Calculated properties

Formula & Case & Theory & Remark & BE(Mo 3d5/2) relative to the Fermi edge with single-line experimental calibration [eV] & Mo 3d5/2 CLS relative to the substrate component [eV] \\
\hline
Mo(110), with half a layer of O in threefold hollows (2×1) & surface Mo atom (bonded to 2 O and 10 Mo, and to Zn of the adsorbate; 1.1 Å below the adsorbate-free surface's top heavy atom) beside reacted ZnEt2 (split into C2H5Zn (on Mo) and C2H5 (on Mo)), coverage 0.89 per nm² & RPBE ΔSCF on r2SCAN+rVV10 geometries & its lab check passed, but had no case like this; other products may be lower & 228.18 & 0.29 \\